## Ir(100): cyclo[CH(CH$_{2}$CH$_{3}$)CH$_{2}$CH$_{2}$CH$_{2}$CH$_{2}$]* → cyclo[C(CH$_{2}$CH$_{3}$)CH$_{2}$CH$_{2}$CH$_{2}$CH$_{2}$]* + H*
rev-vdW-DF2 results
C-H bond length in the transition state (breaking bond): 1.53 Å
imaginary frequency of the transition state (magnitude, rigid slab): 890 cm-1
net Bader charge of the adsorbate at the transition state: 0.12 e
zero-point energy contribution to the forward activation barrier: -0.14 eV

## CH$_{3}$* → CH$_{2}$* + H* on Al/Ru-terminated RuAl(110)
rev-vdW-DF2 results
C-H bond length in the transition state (breaking bond): 1.59 Å
imaginary frequency of the transition state (magnitude, rigid slab): 817 cm-1
net Bader charge of the adsorbate at the transition state: -0.56 e
zero-point energy contribution to the forward activation barrier: -0.10 eV

## loss of one H atom from adsorbed CHF$_{2}$ to the Rh(100) surface, leaving CF$_{2}$* and H*
rev-vdW-DF2 results
C-H bond length in the transition state (breaking bond): 1.37 Å
imaginary frequency of the transition state (magnitude, rigid slab): 243 cm-1
net Bader charge of the adsorbate at the transition state: -0.29 e
zero-point energy contribution to the forward activation barrier: -0.13 eV